Q: What does rev-vdW-DF2//r2SCAN+rVV10 give for the reaction Ti(NMe2)4 → Ti(NMe2)3* + NMe2* (Ti(NMe2)4 = tetrakis(dimethylamido)titanium) on bare Mo(110) (1.12 nm² cell) (remark: not checked against measurements)?
A: The energy change of reaction from isolated reactants to adsorbed products is -2.73 eV.

Q: What does rev-vdW-DF2//r2SCAN+rVV10 give for the ligand transfer F* + AlCl(CH3)2 → Cl* + AlF(CH3)2, which hands Cl to a top Al atom (originally bonded to 3 O and 3 F; already with 2 Cl in place of as many F) on α-Al2O3(0001) slab with a fluorinated surface holding 15.3 F per nm² (in-plane supercell area: 1.37 nm2) (remark: not checked against measurements; a state may be metastable)?
A: The energy of reaction from isolated reactants to desorbed products, with the surface in its most stable structure found is 1.11 eV.

Task: estimate the RPBE//rev-vdW-DF2 result for RhCl2* dissociation to RhCl* + Cl* on the RhAl(110) surface exposing both Al and Rh (remark: this method puts whole depositions too far uphill).
Answer: reaction energy at infinite separation of the adsorbed species 0.19 eV

Q: What does RPBE//r2SCAN+rVV10 give for the reaction SiH4(g) → SiH3* + H* (dissociative adsorption) at the two atoms of one dimer (bare As and bare As) on clean GaAs(001)-c(4×4)β surface (for the centre dimer of a block in a cell of 1.28 nm²) (remark: not checked against measurements; other bonds change too)?
A: The reaction energy from separated reactants to product is 1.20 eV.

Task: estimate the r2SCAN+rVV10//rev-vdW-DF2 result for the decomposition PF3* → PF2* + F* over Si-terminated PtSi(011), indexed with b < a < c (remark: not checked against measurements).
Answer: reaction energy at infinite separation of the adsorbed species -1.45 eV

Q: What does r2SCAN+rVV10//rev-vdW-DF2 give for *TaI5 + *AlCl2 → *TaI4 + *AlCl2I on Al-terminated Al3Ta(110) (remark: this method puts whole depositions too far uphill)?
A: The reaction energy at infinite separation of the adsorbed species is -1.62 eV.

Q: What does RPBE//rev-vdW-DF2 give for SiH3Br(ads) → SiH2Br(ads) + H(ads) on Si-terminated C54-phase TiSi2(111) (remark: not checked against measurements; a pose with a barely broken bond is lower)?
A: The reaction energy at infinite separation of the adsorbed species is -0.36 eV.

Task: estimate the optB88-vdW//rev-vdW-DF2 result for the reaction Ta((CH3)3CN)(N(CH3)2)* → Ta((CH3)3CN)* + N(CH3)2* on N-terminated ε-TaN(10-11) (remark: this method puts whole depositions too far uphill).
Answer: reaction energy at infinite separation of the adsorbed species 0.39 eV

Task: estimate the RPBE//rev-vdW-DF2 result for the reaction NH3* → NH2* + H* on Ru(0001) precovered with 9.8 NH per nm² (1.02 nm² cell) (remark: not checked against measurements; the layer rearranges into a higher form than its reference, and a lower one may exist).
Answer: reaction energy at infinite separation of the adsorbed species 0.55 eV

Q: What does optB88-vdW//rev-vdW-DF2 give for the dissociation of adsorbed BF3 into adsorbed BF2 and F on Ir(211) (remark: not checked against measurements)?
A: The reaction energy at infinite separation of the adsorbed species is 0.13 eV.

Task: estimate the ωB97M-V//r2SCAN+rVV10 result for the reaction BCl3 → BCl2* + Cl* on amorphous HfO2 with 6.7 OH/nm² (1.19 nm² periodic slab model) (remark: not checked against measurements; one patch of a glass that a learned potential made; other bonds change too).
Answer: energy change of reaction from isolated reactants to adsorbed products -2.19 eV

Task: estimate the RPBE//r2SCAN+rVV10 result for the etch step XeF2(g) → F (on 1 W) + XeF (on 3 W) (XeF2 breaking its Xe-F bond) on bare WC(0001), ending in W (in-plane supercell area: 0.88 nm2) (remark: not checked against measurements).
Answer: reaction energy relative to the separated reactants -2.21 eV